At the LDA level, AlGaP2 (#59) (remark: doubtful) shows a N(E) within ~0.2 eV of E_F of 0.453 states/eV per atom. At the revTPSS level, TaVRu2 (#123) (under biaxial strain of -2.25% in the (001) plane) shows a N(E) within ~0.2 eV of E_F of 0.807 states/eV per atom and a ⟨v_F⟩ of 4.125 10⁵ m/s.